DFT results

According to DFT (PBEsol), Bi2BeK3Cs (R3m, No. 160) has an electron effective mass m* of 0.22 m₀.
At the DD-r2SCANH level, TlInCd2F4Cl2 (I4mm) (at 4 GPa) shows a calculated bandgap energy of 3.69 eV.
According to HSE06+BSE, BeBaGeO4 (Cm, No. 8) has a binding energy of the first direct exciton of 0.704 eV and an index of refraction at 589 nm (excitons included) of 1.843.
At the DFT (PBEsol) level, LiAlS2 (R-3m) shows a min. optical phonon freq. at Γ (imag. as negative) of 194.7 cm^-1, a mean phonon thermal conductivity κph at a temperature of 300 K of 6.687 W m⁻¹ K⁻¹, a 300 K lattice thermal conductivity (LTC) transverse to the c axis of 8.838 W m⁻¹ K⁻¹, a c-axis lattice thermal conductivity at 300 K of 2.386 W m⁻¹ K⁻¹, a directionally averaged lattice thermal conductivity at 300 K without isotope scattering of 6.757 W m⁻¹ K⁻¹ and an average ε∞ of 5.959.
At the MS-B86bl level, Y3CoAl3Sn2 (P-62m) shows a ΔEf of -0.66 eV per atom.
At the AM05 level, ordered MoGe0.5Si1.5 (P4/nmm, No. 129) shows a density of states within about 0.4 eV of the Fermi energy of 0.145 states/eV per atom.
At the r2SCAN meta-GGA level, CaCdSi (Cmcm) shows a unit-cell parameter a of 4.484 Å, a b lattice parameter of 7.759 Å, a crystal density of 4.252 g/cc, a mean nearest-neighbour distance of 2.820 Å and an average distance d_avg from Ca to the 12 nearest atoms of 3.287 Å.
At the HSE06 hybrid DFT level, MoNb2Hf (Cmmm, No. 65) shows a density of states within about 0.4 eV of the Fermi energy of 0.902 states/eV per atom.
According to PET-OMat-S (machine-learned potential), MoK2F5 (P4/mmm, No. 123) (remark: not the ground state) has a cell volume per atom of 20.4 Å³ per atom.
According to BLYP, CdHgBeTe3 (Imm2, No. 44) has a cell volume per atom of 33.6 Å³ per atom.
At the DFT-LDA level, LaAgPdIn (R3m) shows a calculated bandgap energy of 0.00 eV.
At the DFT (PBEsol) level, NbHf (Cmmm, No. 65) shows a density of states within about 0.2 eV of the Fermi energy of 1.601 states/eV per atom, a Fermi velocity averaged over the Fermi surface of 4.270 10⁵ m/s, a VRH shear modulus G of 35.65 GPa, an E_VRH of 98.68 GPa, a νH of 0.384 and a longitudinal acoustic velocity (polycrystalline average) of 4.013 km s⁻¹.
According to DFT (PBEsol), ZnLiAsO4 (I-4, No. 82) has an elastic-constant Debye temperature TD of 333.8 K.
At the HSE06 hybrid DFT level, Rh3Ir (Pm-3m, No. 221) shows a calculated bandgap energy of 0.00 eV.
According to HSE06 hybrid DFT, AlRuPdIn (F-43m) has a bulk modulus B0 of 179 GPa.
According to DFT (PBEsol), InSbO3 (R3m) has an electron effective mass m* of 0.44 m₀.
At the vdW-DF level, NiNa2O2 (P-3m1, No. 164) shows a max. atomic spin moment ms of 1.108 μB.
According to GLLB-SC, ZnSiN2 (R-3m, No. 166) has a calculated bandgap energy of 3.95 eV.
According to r2SCAN meta-GGA, AgPt5Pd3 (Imm2, No. 44) has an average distance d_avg from Pd to the 12 nearest atoms of 2.787 Å.
At the r2SCAN meta-GGA level, Sr4As2N (I4/mmm) shows a crystal density of 4.318 g/cc, a mean nearest-neighbour distance of 2.743 Å, a unit-cell parameter a of 4.943 Å, a c-axis lattice parameter of 16.19 Å and an average distance from the As site to its 9 nearest neighbors of 3.393 Å.
At the r2SCAN meta-GGA level, GaFrO2 (I-42d, No. 122) shows a min. optical phonon freq. at Γ (imag. as negative) of 54.11 cm^-1, an average ε∞ of 3.521, an isotropically averaged refractive index n(λ → ∞) of 1.877 and a double refraction (ne − no) of -0.010.
According to r2SCAN meta-GGA, Zn4KP3 (R-3m, No. 166) has a calculated bandgap energy of 0.75 eV.
According to LC-ωPBE, Ba4Ge3O10 (I4/mmm, No. 139) (uniaxial strain ∥ [110]: -1.5%) has a calculated Eg (direct) of 7.748 eV, a strain energy of 2.663 meV atom⁻¹ and a σ (uniaxial, tension positive) of -4.480 GPa.
According to DFT-LDA, Z-phase CrTaN has a density of states within about 0.2 eV of the Fermi energy of 0.346 states/eV per atom.